Within LDA on r²SCAN+rVV10 geometries, an unsupported 6-cation-layer HfO2 (001) slab cleaved from the monoclinic P21/c phase (2×1 cell, bare, 1 Ta on Hf sites and 1 N on O sites per 53 Å² cell, dopants in the outermost cation layer) (remark: not checked against measurements) is found to have a solution energy, taking up monoclinic TaON and giving off monoclinic HfO2 of -0.071 eV per Ta and a doping-induced change in the vacuum level difference (dopant-side surface minus opposite surface) of -0.39 eV.